Compound  Space group  System  Functional  Remark  Result
heavily boron-doped Si<sub>3</sub>Ge (P-4m2) with 4.17% silicon-site substitution (1.5×10²¹ cm⁻³)  -  ordered alloy, periodic array of neutral dopants, site beside 4 Si, at the undoped r2SCAN lattice, site symmetry -42m, no spin-orbit coupling  HSE06 on r2SCAN geometries  not checked against measurements; another form is close in energy, and other methods may prefer it  energy difference between the valence band edge and the Fermi level (E<sub>v</sub> − E<sub>F</sub>) 0.438 eV; E<sub>CBM</sub> − E<sub>F</sub> 1.200 eV
cubic Y2O3  Ia-3  Ru on Y's site, on the 8a site with 6 O neighbours at a mean 2.28 Å  r2SCAN with HSE06 band edges  such peaks were too low in GaN  emission peak energy for radiative hole capture in charge state 0 2.23 eV
monoclinic HfO<sub>2</sub>, space group P21/c, doped with neodymium (12.5% of cation sites) and containing 3.12% compensating oxygen vacancies  -  fully relaxed Hf<sub>28</sub>Nd<sub>4</sub>O<sub>62</sub> supercell, one special quasi-random structure  r2SCAN  not checked against measurements  average high-frequency dielectric constant ε<sub>∞</sub> 4.47
amorphous indium gallium zinc oxide with an atomic ratio of In:Ga:Zn = 4:1:1  -  O atom (bonded to 1 In, 1 Ga and 1 Zn; 3.66 Å from the defect) at an O vacancy (charge 0; the missing O was bonded to 1 In, 1 Ga and 2 Zn; nearest metals Ga at 1.6 Å, In at 1.7 Å, Zn at 2.4 Å, Zn at 2.5 Å and Zn at 3.5 Å)  r2SCAN  not checked against measurements; a learned potential made the glass; with the core hole its sign may differ  initial-state O 1s core-level shift (CLS) from the mean O binding energy in the defect-free film -0.09 eV; initial-state ΔBE(O 1s) vs. the same atom without the defect -0.02 eV
4H-SiC(0001) with bilayer-height steps and H termination away from the reaction site  -  reaction SiCl3CH3(g) → SiCl2CH3* + Cl* (dissociative adsorption) at two neighbouring atoms of a step's edge (bare C and bare C), A = 2.62 nm² per surface cell  rev-vdW-DF2//r2SCAN+rVV10  not checked against measurements  E(product) − E(separated reactants) -1.27 eV
charge-compensated Al/Y co-doped polar orthorhombic ZrO<sub>2</sub> (Pca2_1) with Al on 6.25% and Y on 6.25% of cation sites and vacancies on 3.12% of O sites  -  stress-free, one Zr<sub>28</sub>Al<sub>2</sub>Y<sub>2</sub>O<sub>62</sub> SQS, monodomain, 1 = long axis, 3 = polarization direction with fluorite as the nonpolar reference  r2SCAN+rVV10  not checked against measurements; a more distorted form of the stress-free polar phase is lower  stiffness tensor element c<sub>11</sub> 304 GPa; stiffness tensor element c<sub>22</sub> 363 GPa; stiffness tensor element c<sub>33</sub> 343 GPa; stiffness tensor element c<sub>23</sub> 122 GPa; stiffness tensor element c<sub>13</sub> 100 GPa; stiffness tensor element c<sub>12</sub> 131 GPa
monoclinic (P21/c) Hf0.5Zr0.5O2 with La on 6.25% of the cation sites, Ga on 6.25% of the cation sites and compensating vacancies on 3.12% of the O sites  -  stress-free, one quasi-random Hf14Zr14La2Ga2O62 cell  PBEsol  -  mean static k value at fixed strain 21.4; lowest principal static dielectric constant at constant strain 18.0; middle eigenvalue of the static dielectric tensor at fixed strain 22.5; largest principal static ε<sub>r</sub> at constant strain 23.7
tetragonal Ge1 Si3  P-4m2, no. 115  As-for-Ge substitution (As<sub>Ge</sub>), chemically ordered alloy, elemental reservoirs (Δμ<sub>i</sub> = 0 for all species)  HSE06  not checked against measurements  formation energy with the Fermi level at midgap 0.08 eV; stable charge state q at midgap E<sub>F</sub> 1 e; formation energy at the VBM for charge state +1 -0.38 eV; formation energy at the VBM for charge state 0 0.43 eV
bare (111)-oriented copper surface  -  ordered monolayer of the carboxylic acid C12H25NO2 (R-COOH → RCOO* + ½ H2, R = 11-aminoundecyl), surface density 4.55 molecules per nm², 1 in each cell  r2SCAN+rVV10 on rev-vdW-DF2 geometries  this kind of calculation missed its lab check; such changes were mostly too negative  work function shift ΔΦ on coating -2.03 eV
half-monolayer (2×1) phase of O in triply coordinated sites on Mo(110)  -  surface Mo atom (bonded to H, O and 10 Mo, and to Si of the adsorbate; 1.1 Å below the adsorbate-free surface's top heavy atom) beside reacted trisilylamine (split into H6NSi3 (on Mo and O) and 3 × H (on Mo)), adsorbed at an areal density of 0.89/nm²  r2SCAN ΔSCF on r2SCAN+rVV10 geometries  its lab check passed, but had no case like this; other products may be lower  Mo 3d5/2 XPS peak position on a Fermi-referenced binding-energy scale calibrated with one measured line 227.96 eV; Mo 3d5/2 binding energy shift relative to the substrate peak 0.06 eV; Mo 3d5/2 BE shift from the substrate line (initial-state part only) 0.16 eV; final-state contribution to the Mo 3d5/2 core-level shift relative to the substrate peak -0.10 eV
P42/nmc tetragonal ZrO<sub>2</sub> containing 6.25% aluminum and 6.25% vanadium on the metal sites  -  fully relaxed Zr<sub>28</sub>Al<sub>2</sub>V<sub>2</sub>O<sub>64</sub> supercell, one special quasi-random structure  r2SCAN+rVV10  the tetragonal cell is distorted, and is tetragonal only on average  crystal density 5.781 g/cm3; effective polar phonon wavenumber 271 cm⁻¹
amorphous In-Ga-Zn oxide (In:Ga:Zn = 5:1:6)  -  Zn atom (bonded to 4 O; 3.83 Å from the defect) at an O vacancy (charge +2; the missing O was bonded to 2 In and 2 Zn; nearest metals Zn at 2.0 Å, Zn at 2.4 Å, In at 2.4 Å, In at 2.7 Å and Zn at 3.0 Å)  LAK on r2SCAN geometries  such values missed their lab check; a learned potential made the glass  ⁶⁷Zn quadrupole coupling constant (C_Q) -16.8 MHz
wurtzite GaN with 4.17% Be and 4.17% Sn on the cation sublattice  -  fully relaxed Ga<sub>44</sub>Be<sub>2</sub>Sn<sub>2</sub>N<sub>48</sub> supercell, one special quasi-random structure  r2SCAN  not checked against measurements  piezoelectrically stiffened longitudinal sound velocity along the c axis 8.07 km/s
gas-phase dissociative ionization e⁻ + MgCl(NMe2) → MgCl⁺ + NMe2 + 2 e⁻  -  -  CCSD(T)//ωB97X-D3(BJ)  not checked against measurements  thermochemical onset at 0 K 10.64 eV
SiH4 adsorbed on hydroxylated monoclinic HfO2(001), with 7.6 bridging OH per nm²  -  coverage 0.95 per nm², intact  RPA+rSE@PBEsol//r2SCAN+rVV10  not checked against measurements  adsorption energy (negative if bound) -0.32 eV
B20 cobalt monosilicide  P2<sub>1</sub>3, no. 198  C-for-Si substitution (C<sub>Si</sub>)  r2SCAN  not checked against measurements  Ω<sub>rel</sub> -1.9 Å3; solute local moment 0.0 Bohr magnetons; total magnetization change on defect formation 1.6 Bohr magnetons; rate of change of formation energy with (001) in-plane biaxial tensile strain 37 meV/%; dE_f/dε (uniaxial stress ∥ [100], tensile ε > 0) 13 meV/%
cubic cobalt (Co)  Fm-3m, no. 225  substitutional Mn impurity (Mn<sub>Co</sub>)  RPBE  this method missed its lab check  isotropic elastic dipole (positive for lattice expansion) 3.0 eV
the aqueous conversion of [Ni(C2H4NO2)(OH)(H2O)3] (octahedral, triplet, ligand bound by 1 amine N and 1 carboxyl O) to [Ni(C2H4NO2)(OH)(H2O)2] (square pyramidal, triplet, ligand bound by 1 amine N and 1 carboxyl O)  -  balanced by liquid water; ligand, in any protonation state: glycinate  LC-ωPBE-D3(BJ)/SMD//B3LYP-D4 with no outer waters  not checked against measurements  standard Gibbs energy difference (products − reactants) at 25 °C 1.1 kJ mol⁻¹
the aqueous cleavage of the Ge-Sn bond of GeH2(OH)-SnH3 (a cluster model of GeSn) by water  -  3 further explicit waters, in pure water, direct path with no adduct  ωB97M-V/SMD//B3LYP-D4  this method missed its lab check  effective activation Gibbs energy at 25 °C (maximum rise above the lowest preceding minimum, reactants included) 120.2 kJ mol⁻¹; common logarithm of the transition-state theory (TST) rate per bond per second in pure water at 25 °C -8.3
amorphous SiCN:H with a hydrogen content of 21 at.% (simulation cell Si<sub>46</sub>N<sub>32</sub>C<sub>26</sub>H<sub>28</sub>)  -  reaction Si-H + HF → Si-F + H2 of one molecule with one Si-H bond, at one 1.49 Å bond picked as typical, with the attacked Si bonded to H at 1.49, N at 1.80, C at 1.88 and C at 1.96 Å, and the leaving H to 1 Si  r2SCAN+rVV10  not checked against measurements; the glass is a bond-switching model; this glass's gap and easiest reactions may be those of defects  ΔE(free molecule + empty glass → pre-reaction complex) -0.57 eV
Al at the coincidence interface of Rh(111) with bcc Ta(110)  -  one impurity atom per 0.75 nm², near-coincidence match of 6:5 surface cells, in-plane rotation 19.5°, misfit accommodated by straining the tantalum -0.4% and -2.4%  RPBE  the same calculation in r2SCAN missed its lab check; an idealized interface, with no sites tried inside the Ta; the conductor would break within itself first  Δ(2γ_int) per solute atom in the Rice-Wang model, solute on the Rh fracture surface (negative = embrittling) -0.16 eV
trigonal Mo1 Ni1 P8  P-31c, no. 163  r2SCAN-relaxed structure  r2SCAN with spin–orbit coupling  -  mean Fermi velocity v<sub>F</sub> 3.17 ×10⁵ m/s
CH<sub>3</sub>CHO/RuSi(110) (CsCl-type, Ru/Si-terminated)  -  -  detailed balance with unit sticking on r2SCAN+rVV10//rev-vdW-DF2  the same calculation in rev-vdW-DF2 missed its lab check on binding energies  log10 of the rate constant for desorption in s⁻¹ at 200 °C 10.0; log10 of the rate constant for desorption in s⁻¹ at 300 °C 11.4; log10 of the rate constant for desorption in s⁻¹ at 400 °C 12.3
gas-phase dissociative electron attachment e⁻ + Pd(allyl)2 → Pd(allyl) + allyl⁻  -  -  ωB97M-V//ωB97X-D3(BJ)  not checked against measurements  thermochemical onset at 0 K 2.38 eV